With r2SCAN+rVV10, we obtain for a free-standing (0001) film of 6 cation layers cut from wurtzite (P63mc) GaN (2×2 cell, with 4 × (OH⁻ added on the positive face and H⁺ added on the negative face) per 35 Å² cell) (remark: not checked against measurements; the relaxation didn't fully converge) a bulk-normalized polar displacement at the slab center (component along the bulk polarization) of 109 %, a magnitude of the lateral cation–anion polar displacement at the film's mid-thickness of 0.000 Å and a polar shift of the cation sublattice against the anion sublattice at the slab center, toward the positive face of 0.699 Å.

With r2SCAN+rVV10, we obtain for a free-standing wurtzite (P6_3mc) ZnO(0001) slab with 6 cation layers (2×2 cell, with 1 × (O²⁻ added on the positive face and O²⁻ taken off on the negative face) per 36 Å² cell) (remark: not checked against measurements) a bulk-normalized polar displacement at the slab center (component along the bulk polarization) of 102 %, a magnitude of the lateral cation–anion polar displacement at the film's mid-thickness of 0.001 Å and a polar shift of the cation sublattice against the anion sublattice at the slab center, toward the positive face of 0.640 Å.

With r2SCAN+rVV10, we obtain for an unsupported 8-cation-layer (011) slab cleaved from ferroelectric o-HfO2 (Pca21) (polar axis c, with 3 × (O replaced by 2 F) on each face per 37 Å² cell) (remark: not checked against measurements) a bulk-normalized polar displacement at the slab center (component along the bulk polarization) of 63 % and a polar shift of the cation sublattice against the anion sublattice at the slab center, toward the positive face of 0.094 Å.